Calculated properties

According to HSE06, WO8P2 (Pnma, no. 62) has a calculated min. direct gap of 3.54 eV, a calculated E_g (with SOC) of 3.53 eV and a calculated smallest direct gap including spin–orbit coupling (SOC) of 3.53 eV. At the r²SCAN level, InCoLa3S7 (P63, no. 173) shows an electron DOS effective mass of 7.7 mₑ, a N_c at 300 K of 5.4e+20 cm⁻³, a spacing of the two lowest conduction bands in the spin channel of the CBM of 0.20 eV, a hole effective mass m_p* of 8.0 mₑ, a density-of-states mass m_d* for holes of 4.5 mₑ and a N_V (300 K) of 2.4e+20 cm⁻³.